Compound & Symmetry & System & Theory & Remark & n_defect for a 10% reduction in κL at room temperature [cm^-3] & n_defect for a 50% reduction in κL at room temperature [cm^-3] \\
\hline
3C-SiC & F-43m & W on Si's site, charge +2, no free-carrier scattering & HSE06 (partly with r2SCAN force constants) + T-matrix and Boltzmann transport & the same calculation in r2SCAN missed its lab check on dopants that give free carriers; the defect's scattering is probably a little low; from a small supercell, whose images affect the defect strongly & 1e+18 & 2.9e+19 \\